DFT results

- tetragonal TiHfSe$_4$ in No. 141: DFT-PBEsol lowest zone-centre optic mode frequency (negative when imaginary) -30.03 1/cm